First-principles data

Task: estimate the DFT-r2SCAN result for V2CrAs4 [C2/m].
Answer: volume per atom 17.4 Å³/atom

Q: What does r2SCAN+rVV10 give for C14H15BrN2O [P21, No. 4]?
A: The size of the Br NMR quadrupolar coupling C_Q is 551 MHz and the maximum bromine nuclear quadrupole resonance (NQR) frequency is 276 MHz.

Task: estimate the DFT-r2SCAN result for Zr2MnZn [P4/mmm, No. 123].
Answer: interband imaginary permittivity ε″ at 0.5 eV 60, interband imaginary permittivity ε″ at 0.75 eV 38, interband imaginary permittivity ε″ at 1 eV 29, interband imaginary permittivity ε″ at 1.25 eV 25, interband imaginary permittivity ε″ at 1.5 eV 26 and interband imaginary permittivity ε″ at 2 eV 16

Task: estimate the DFT-r2SCAN result for BaAu3In2 [Cmcm].
Answer: V_zz(Ba) -1.72 ×10²¹ V/m², (V_xx − V_yy)/V_zz at the Ba site 0.48, size of the Ba NMR quadrupolar coupling C_Q 9.83 MHz, maximum barium nuclear quadrupole resonance (NQR) frequency 5.10 MHz, V_zz(In) 7.75 ×10²¹ V/m² and (V_xx − V_yy)/V_zz at the In site 0.38